First-principles data

Within HSE06@PBE, HgZn$_5$Te$_6$ in Cm, monoclinic is found to have a calculated minimum direct band gap of 1.645 eV.